{"formula": "tellurobismuthite (bismuth telluride)", "case": "Cu in an interstitial position", "xc": "HSE", "distance from the Cu atom to its nearest neighbour, Te (charge +1) [Å]": 2.59}
{"formula": "cubic zinc telluride", "case": "Cu-on-Zn substitution", "xc": "HSE", "distance from the Cu atom to its nearest neighbour, Te (charge 0) [Å]": 2.57, "displacement of the Cu atom from the lattice site (charge 0) [Å]": 0.01, "distance from the Cu atom to its nearest neighbour, Te (charge -1) [Å]": 2.56, "displacement of the Cu atom from the lattice site (charge -1) [Å]": 0.01}